First-principles data

C2NH8Br (P21/m, no. 11), point defect Se_Br, 1 in 4 / AM05 / net magnetic moment of the simulation cell (spin only): 0.999 Bohr magnetons / largest single-site spin moment (m_max): 0.502 Bohr magnetons
NiTi2O5 (Cmcm, no. 63), neutral point defect V_O (next to 2 Ni and 2 Ti), 48-atom cell / DFT (LDA) / net magnetic moment of the simulation cell (spin only): 10 Bohr magnetons / largest single-site spin moment (m_max): 1.445 Bohr magnetons
TiSn3S8 (P-3m1, no. 164), point defect Br_S (site 3 of 4), 1 in 24 / TASK (remark: doubtful: the moment doesn't fit the electron count, so bands are partly filled on this k-mesh) / net magnetic moment of the simulation cell (spin only): 0.625 Bohr magnetons / largest single-site spin moment (m_max): 0.091 Bohr magnetons
YCd2SbO6 (R3, no. 146), neutral point defect V_Sb, 40-atom cell / DFT (r2SCAN) / net magnetic moment of the simulation cell (spin only): 5 Bohr magnetons / largest single-site spin moment (m_max): 0.770 Bohr magnetons
NaC2O2 (P21/c, no. 14), point defect N_O (4-fold site), 6.25% N / DFT (r2SCAN) / net magnetic moment of the simulation cell (spin only): 1 Bohr magnetons / largest single-site spin moment (m_max): 0.304 Bohr magnetons
chalcopyrite copper indium telluride, point defect Sc_Cu, 1 in 8 / mBEEF (remark: doubtful: the moment doesn't fit the electron count, so bands are partly filled on this k-mesh) / net magnetic moment of the simulation cell (spin only): 0.686 Bohr magnetons / largest single-site spin moment (m_max): 0.295 Bohr magnetons
Mg3MnO4 (Cmmm, no. 65), neutral point defect V_Mg (site 2 of 2), 32-atom cell / rVV10+U / net magnetic moment of the simulation cell (spin only): 0.000 Bohr magnetons / largest single-site spin moment (m_max): 4.613 Bohr magnetons
MgCd2Sn3O6 (P1, no. 1), point defect N_O (next to 2 Cd and 2 Sn), 1 in 12 / rVV10 (remark: doubtful: it relaxed to a cell whose proportions differ from the given one's by over 8%) / net magnetic moment of the simulation cell (spin only): 0.556 Bohr magnetons / largest single-site spin moment (m_max): 0.185 Bohr magnetons
CsRbH2 (P4/mmm, no. 123), neutral point defect Cs_i, 32-atom cell / DFT (LDA) (remark: doubtful: the moment doesn't fit the electron count, so bands are partly filled on this k-mesh) / net magnetic moment of the simulation cell (spin only): 0.808 Bohr magnetons / largest single-site spin moment (m_max): 0.180 Bohr magnetons
Ge3Si (P3m1, no. 156), point defect Bi_Si (site 1 of 4), 1 in 12 / hybrid DFT (HSE06) (remark: doubtful) / net magnetic moment of the simulation cell (spin only): 1 Bohr magnetons
Ba2CaCr2O6 (I4/mmm, no. 139), neutral point defect V_Ba, 44-atom cell / DFT-PBEsol / net magnetic moment of the simulation cell (spin only): 22 Bohr magnetons / largest single-site spin moment (m_max): 2.247 Bohr magnetons
Ga5AlN6 (C222), neutral Ga vacancy (site 1 of 3), 24-atom cell / mBJ (remark: doubtful: the cell, or its vacuum, may be too small for this result) / net magnetic moment of the simulation cell (spin only): 1 Bohr magnetons / largest single-site spin moment (m_max): 0.437 Bohr magnetons
K3Cu2O4 (Cmcm, no. 63), neutral point defect H_i, 36-atom cell / DFT (r2SCAN) / net magnetic moment of the simulation cell (spin only): 3 Bohr magnetons / largest single-site spin moment (m_max): 0.567 Bohr magnetons
anatase TiO2 (I41/amd), Ru substituting for Ti, 1 in 10 / DFT (r2SCAN) / net magnetic moment of the simulation cell (spin only): 2 Bohr magnetons / largest single-site spin moment (m_max): 1.140 Bohr magnetons
CsKCd2Sb2 (P-3m1, no. 164), neutral point defect V_Sb, 24-atom cell / HLE17 (remark: doubtful: the moment doesn't fit the electron count, so bands are partly filled on this k-mesh) / net magnetic moment of the simulation cell (spin only): 0.829 Bohr magnetons / largest single-site spin moment (m_max): 0.036 Bohr magnetons
InAl5P2As4 (Pm), Cd substituting for In, 1 in 4 / AK13 (remark: doubtful: the moment doesn't fit the electron count, so bands are partly filled on this k-mesh) / net magnetic moment of the simulation cell (spin only): 0.766 Bohr magnetons / largest single-site spin moment (m_max): 0.119 Bohr magnetons
K2CdGeO4 (I-4, no. 82), point defect Ga_Ge, 1 in 4 / DFT-PBEsol / net magnetic moment of the simulation cell (spin only): 1 Bohr magnetons / largest single-site spin moment (m_max): 0.129 Bohr magnetons
CaTaNO2 (I4/mcm, no. 140), point defect Mo_Ta, 1 in 8 / SOGGA / net magnetic moment of the simulation cell (spin only): 1.001 Bohr magnetons / largest single-site spin moment (m_max): 0.746 Bohr magnetons
6H-zinc sulphide (P63mc, no. 186), point defect Pt_Zn (site 1 of 3), 4.17% Pt / hybrid DFT (HSE06) (remark: doubtful) / net magnetic moment of the simulation cell (spin only): 2 Bohr magnetons
L12 Pd3Sn (Pm-3m), Rh substituting for Sn, 1 in 8 / DFT (r2SCAN) (remark: doubtful) / net magnetic moment of the simulation cell (spin only): 0.475 Bohr magnetons / largest single-site spin moment (m_max): 0.305 Bohr magnetons
zinc-blende AlP (F-43m), V substituting for Al, 1 in 27 / DFT (r2SCAN) / net magnetic moment of the simulation cell (spin only): 2 Bohr magnetons / largest single-site spin moment (m_max): 1.804 Bohr magnetons
LuSi2NbO8 (I-4, no. 82), point defect Al_Si (site 2 of 2), 1 in 8 / DFT-PBEsol (remark: doubtful: the moment doesn't fit the electron count, so bands are partly filled on this k-mesh) / net magnetic moment of the simulation cell (spin only): 0.834 Bohr magnetons / largest single-site spin moment (m_max): 0.059 Bohr magnetons
CuGa2AsSe2 (I-4m2), Bi substituting for Se, 1 in 10 / r2SCAN+D4 / net magnetic moment of the simulation cell (spin only): 0.997 Bohr magnetons / largest single-site spin moment (m_max): 0.181 Bohr magnetons
vanadium(III) oxyfluoride (Pnma, no. 62), point defect N_O, 1 in 8 / r2SCAN+D3(BJ)-ATM / net magnetic moment of the simulation cell (spin only): 15 Bohr magnetons / largest single-site spin moment (m_max): 1.690 Bohr magnetons